Q: What does DFT-HSE06 give for cubic Na2SrOsO6 (Fm-3m)?
A: The calculated band gap is 1.94 eV.